## Ti on Si's site near the interface of SiO2 on the polar faces of 4H-SiC, 1.3 Å into the 4H-SiC from interface 2, the C face, (000-1), of 4H-SiC against SiO2, at a site bonded to 4 C
HISS results
remark: one site in one model; includes a wider rearrangement of the stack; its depth differs with its charge
thermodynamic charge-state transition energy (0/-2) measured from the valence band top of 4H-SiC: 3.08 eV

## C interstitial near the Al2O3/4H-SiC(0001) interface, 0.5 Å into the amorphous Al2O3 from interface 2, the C face, (000-1), of 4H-SiC against Al2O3, bonded to 1 C + 3 Si at charge +2, bonded to 2 Al + 1 C + 1 Si at charge -4
HSE results
remark: one site in one model; one charge is only metastable; the glass itself may hold the carrier; includes a wider rearrangement of the stack; involves a charge that breaks a bond of the interface's own; the defect moves or rebonds away from this site; not converged with the cell's size; this method missed its lab check
thermodynamic charge-state transition energy (-3/-4) measured from the valence band top of 4H-SiC: 3.07 eV
-3/-4 charge-transition level with respect to the 4H-SiC CBM, positive below it: 0.06 eV
defect level (-3/-4) above E_V of a-Al2O3: 5.48 eV
E_CBM(a-Al2O3) − ε(-3/-4): -0.04 eV